formula, space group, method, density of states within about 0.2 eV of the Fermi level [states/eV per atom]
Ti2Mo2C3, R-3m, r²SCAN, 0.524